| Crystal | System | Functional | Remark | log10 of the relative uptake rate on Ru(0001) versus SiOCH at 150 °C | log10 of the relative uptake rate on Ru(0001) versus SiOCH at 250 °C | log10 of the relative uptake rate on Ru(0001) versus SiOCH at 350 °C |
|---|---|---|---|---|---|---|
| bare Ru(0001) versus methylated amorphous SiO2 (a model of SiOCH), with 2.8 Si-CH3 and 1.4 OH per nm² | initial uptake of bis(2,4-dimethylpentadienyl)ruthenium after the inhibitor acetylacetone (enol) (100 Pa; a full layer wherever it stays), precursor at 10 Pa | transition-state theory on optB88-vdW//r2SCAN+rVV10 (no better than guessing on published processes) | r2SCAN+rVV10 missed its lab check on sticking probabilities; first steps on ideal surfaces, not a film's selectivity; one patch of a glass that a learned potential made; the slab may have a lower form; this approach missed its lab check on selectivity; uptake on Ru(0001) may be too high; uptake on SiOCH may be too low | 0.9 | 0.2 | -0.1 |